Relaxed structures from a DFT study of Al(CH3)3 adsorbed on Mo(321) precovered with 3.0 (CH3)3CN per nm²

They can include metastable forms and reference structures, such as a clean host or a free molecule. Learned potentials proposed many of the starting structures, and made any amorphous part.

A slab (C20H45Mo99N5), relaxed in rev-vdW-DF2 with the first 45 atoms held:
169
Lattice="13.6343 0 0 -5.9991 12.2436 0 0 0 30" pbc="T T F"
Mo 0 0 6
Mo 2.363 1.36 6
Mo 4.727 2.721 6
Mo 7.09 4.081 6
Mo 9.453 5.442 6
Mo -1.818 6.802 6
Mo 0.545 8.162 6
Mo 2.909 9.523 6
Mo 5.272 10.883 6
Mo 9.271 0.291 6.841
Mo 11.635 1.652 6.841
Mo 0.364 3.012 6.841
Mo 2.727 4.373 6.841
Mo 5.09 5.733 6.841
Mo 7.453 7.093 6.841
Mo -3.818 8.454 6.841
Mo -1.454 9.814 6.841
Mo 0.909 11.175 6.841
Mo 4.908 0.583 7.683
Mo 7.272 1.943 7.683
Mo 9.635 3.304 7.683
Mo -1.636 4.664 7.683
Mo 0.727 6.025 7.683
Mo 3.09 7.385 7.683
Mo 5.454 8.745 7.683
Mo 7.817 10.106 7.683
Mo -3.454 11.466 7.683
Mo 0.545 0.875 8.525
Mo 2.909 2.235 8.525
Mo 5.272 3.595 8.525
Mo 7.635 4.956 8.525
Mo 9.998 6.316 8.525
Mo -1.272 7.677 8.525
Mo 1.091 9.037 8.525
Mo 3.454 10.397 8.525
Mo 5.817 11.758 8.525
Mo 9.817 1.166 9.366
Mo 12.18 2.526 9.366
Mo 0.909 3.887 9.366
Mo 3.272 5.247 9.366
Mo 5.636 6.608 9.366
Mo 7.999 7.968 9.366
Mo -3.272 9.328 9.366
Mo -0.909 10.689 9.366
Mo 1.454 12.049 9.366
Mo 3.095 0.113 10.228
Mo 5.456 1.473 10.217
Mo 7.822 2.842 10.225
Mo 10.186 4.201 10.233
Mo -1.079 5.547 10.214
Mo 1.281 6.916 10.229
Mo 3.635 8.276 10.219
Mo 6.005 9.642 10.214
Mo -5.27 10.995 10.22
Mo 3.487 3.13 11.04
Mo 4.034 11.283 11.044
Mo 12.378 0.423 11.069
Mo 1.127 1.782 11.064
Mo 5.846 4.481 11.078
Mo 8.21 5.857 11.069
Mo -3.066 7.224 11.061
Mo -0.688 8.575 11.053
Mo 1.655 9.927 11.077
Mo 6.171 7.496 11.848
Mo 8.009 0.678 11.881
Mo 10.348 2.035 11.899
Mo -0.909 3.424 11.922
Mo 1.48 4.768 11.896
Mo 3.834 6.131 11.918
Mo 8.53 8.855 11.916
Mo -2.723 10.204 11.909
Mo -0.367 11.575 11.917
Mo 10.75 5.072 12.745
Mo -0.533 6.457 12.748
Mo 3.658 0.991 12.787
Mo 6.002 2.393 12.761
Mo 8.437 3.667 12.804
Mo 1.841 7.778 12.799
Mo 4.232 9.161 12.753
Mo 6.558 10.504 12.76
Mo -4.717 11.876 12.763
Mo 2.211 10.769 13.438
Mo 12.931 1.29 13.452
Mo 1.661 2.626 13.466
Mo 6.42 5.363 13.452
Mo 8.715 6.709 13.456
Mo -2.562 8.06 13.461
Mo 4.554 12.155 13.52
Mo 3.996 3.979 13.557
Mo -0.198 9.397 13.574
Mo 6.199 0.101 14.225
Mo 4.463 6.916 14.249
Mo 8.411 1.464 14.259
Mo -0.346 4.276 14.295
Mo 1.909 5.571 14.273
Mo -2.319 10.982 14.276
Mo 6.693 8.317 14.354
Mo -4.573 9.68 14.352
Mo 10.94 2.772 14.451
N 10.119 1.113 15.341
N 3.682 5.251 15.304
N -0.525 10.707 15.306
N -1.825 4.126 15.606
N 7.838 9.073 15.811
H -2.204 6.825 15.913
H 4.424 10.639 15.904
H 9.433 5.415 16.209
H 2.796 11.262 16.245
H 6.399 12.069 16.219
H 3.725 2.702 16.34
H 5.899 3.994 16.312
H 0.338 8.329 16.317
H 1.679 9.482 16.423
H -0.628 6.334 16.582
C 3.837 11.261 16.602
C 10.364 0.455 16.656
C 3.932 4.845 16.712
C -0.302 10.365 16.738
H 2.204 3.508 16.801
C -2.201 4.85 16.831
H 5.932 5.721 16.76
C -1.716 6.3 16.756
H -2.079 9.102 16.798
H 12.283 1.462 16.912
H 9.517 3.801 16.923
C 0.705 9.216 16.859
C 11.864 0.446 16.959
C 3.29 3.477 16.994
C 5.443 4.755 16.969
C 9.911 4.823 17.005
H 1.113 12.002 17.034
H 5.808 8.048 17.228
C 7.756 9.021 17.278
C -1.642 9.948 17.348
H -2.341 10.798 17.299
H 5.426 0.166 17.436
H 2.211 5.968 17.449
H 3.729 6.903 17.421
H 8.016 6.87 17.369
H 9.542 7.786 17.382
H 5.739 9.814 17.443
H 8.543 1.344 17.477
H 7.983 11.185 17.452
C 0.188 11.614 17.483
C 3.299 5.909 17.625
H 3.858 10.79 17.598
H -1.945 6.832 17.692
C 6.292 8.911 17.718
H -4.157 10.266 17.715
C 9.6 1.21 17.756
C 8.508 7.774 17.753
H 10.032 2.199 17.937
H -0.397 4.196 17.861
H 0.857 8.939 17.916
C 8.397 10.272 17.894
H 12.052 0.036 17.964
H 3.452 3.182 18.043
C -1.487 4.179 18.021
H 5.649 4.48 18.017
H 9.618 5.235 17.983
H 11.838 3.135 18.146
H -1.528 9.663 18.407
H 0.389 11.388 18.543
H 9.639 0.642 18.699
H 3.465 5.667 18.687
H 6.22 8.771 18.809
H 8.525 7.727 18.855
H -1.714 4.723 18.951
H 8.229 10.295 18.983
